Task: estimate the WC result for the BaSrSeTe(11$\bar{2}$0) surface in R3m (7.0 Å thick film).
Answer: electron affinity 2.6 eV

Task: estimate the r2SCAN+SOC result for substitutional Ba on the Ca site (Ba$_{\mathrm{Ca}}$) in Sr$_3$Ca$_2$Sb$_3$ in P6$_3$/mcm (1 out of 8).
Answer: substitution energy 0.0 eV

Task: estimate the PET-MAD-S 1.6+D3(BJ) (machine-learned potential) result for AlGaBi$_2$V$_4$O$_{16}$ in P1.
Answer: shear modulus (Hill average) 43.49 GPa, Young's modulus (Hill average) 112.5 GPa, highest zone-centre vibration of the computed cell 915.5 cm⁻¹, energy of mixing from GaBiV2O8 and AlBiV2O8 in the P-1 structure 0.540 meV/atom, Poisson's ratio (Hill average) 0.294 and longitudinal speed of sound in a polycrystal 4.997 km/s

Task: estimate the DFT (r2SCAN) result for Ta$_2$IrGa$_3$ in P6$_3$/mmc.
Answer: density of states within about 0.4 eV of the Fermi level 0.469 states/eV per atom

Task: estimate the DFT (r2SCAN) result for neutral interstitial Se (Se$_{\mathrm{i}}$) in BiSeO$_3$Cl in P2$_1$2$_1$2$_1$ (relative to the pure elements, supercell of 24 atoms).
Answer: defect formation energy 2.0 eV

Q: What does SOGGA give for the half-Heusler YbPtSb(110) surface (9.2 Å thick film) (remark: doubtful: it includes the strain energy of another functional's geometry)?
A: The surface energy is 0.9 J/m2.

Q: What does hybrid DFT (HSE06) give for the (100) surface of Ba2SrGe6 in Immm (4.7 Å film) (remark: doubtful: this k-mesh is coarse for a metal)?
A: The electron affinity is 2.1 eV.

Q: What does DFT (PBEsol) give for substitutional Br on the Te site (Br$_{\mathrm{Te}}$) in Y$_5$Ni$_2$Te in Fmmm (1 out of 4)?
A: The lattice constant a is 10.74 Å, the lattice constant b is 10.74 Å, the lattice constant c is 13.05 Å, the mean distance from the doped site to its 10 nearest neighbours is 3.263 Å and the change in volume per atom is -0.091 %.

Task: estimate the SOGGA result for the CoPtNi$_2$Al$_2$(110) surface in P4mm (8.0 Å thick film) (remark: doubtful: it includes the strain energy of another functional's geometry).
Answer: surface energy 2.1 J/m2

Q: What does hybrid DFT (HSE06) give for Ga$_7$P$_3$As$_3$Sb in Imm2?
A: The calculated widest gap near the Fermi level is 1.345 eV and the calculated gap between filled and empty levels is 1.345 eV.

Q: What does DFT (PBEsol) give for the rutile-type PdF$_2$(001) surface in P4$_2$/mnm (3.5 Å thick film)?
A: The surface energy is 0.6 J/m2.

Task: estimate the DFT (PBEsol) result for I substituting for Te in Sn4Sb3Te in Cmmm (1 in 4).
Answer: density of states within about 0.4 eV of the Fermi level 0.475 states/eV per atom